DFT results

In2GaAlAs4 (Pmm2), neutral Al-on-Ga antisite, 32-atom cell, from the pure elements / PET-OMat-S+D3(BJ) (machine-learned potential) / energy of formation -0.24 eV